{"formula": "hafnon (hafnium silicate)", "case": "(110)-oriented surface, slab thickness = 4.6 Å", "xc": "DFT-PBEsol", "valence band maximum below the vacuum level [eV]": 7.86}
{"formula": "GaAl2PSb2", "sg": "Imm2", "xc": "r2SCAN+D3(BJ)-ATM+SOC", "electron effective mass [mₑ]": 0.20}
{"formula": "MoSi2-type Cr2Al", "case": "In at the Al position, 1 of 9 replaced", "xc": "DFT-r2SCAN", "substitution energy [eV]": 1.51}
{"formula": "L12-ordered CrPt3", "case": "Ag at the Cr position, 1 of 8 replaced", "xc": "DFT-HSE06", "density of states within about 0.4 eV of the Fermi energy [states/eV per atom]": 0.769, "spin polarisation in the vicinity of the Fermi level [%]": 25.51, "maximum atom-resolved spin moment [μ_B]": 3.434}
{"formula": "(101)-oriented La2BiTe surface", "sg": "I41/amd", "case": "slab thickness = 11.6 Å", "xc": "DFT-r2SCAN", "density of states within about 0.2 eV of the Fermi energy [states/eV per atom]": 0.438}
{"formula": "CoPt3Cu2", "sg": "Pmm2", "case": "neutral vacant Co site, 36-atom supercell, elemental reference states", "xc": "PET-OMat-S (machine-learned potential)", "energy of formation [eV]": 0.93}
{"formula": "(001)-oriented CrAsSe surface", "sg": "P213", "case": "slab thickness = 9.0 Å", "xc": "DFT-HSE06", "valence band maximum below the vacuum level [eV]": 5.35}
{"formula": "SnTaO3", "sg": "C2", "case": "(100) surface, 7.7 Å film", "xc": "DFT-PBEsol", "electron affinity [eV]": 5.29}